intermetallic Ni$_3$Cu$_3$Sn$_2$ in Pmm2, +3.6% [001] uniaxial strain
functional: RPBE
average DOS within approximately ±0.2 eV of the Fermi level: 0.587 states/eV per atom

TiSi in F-43m
functional: GGA-PBEsol
theoretical density: 2.695 g/cc
mean nearest-neighbour (NN) spacing: 2.477 Å
lattice parameter a: 5.720 Å
shortest distance between titanium and a neighbouring atom: 2.477 Å
experimental value: TiSi (orthorhombic, Pnma): density 4.34 g/cm³ (printed as specific gravity)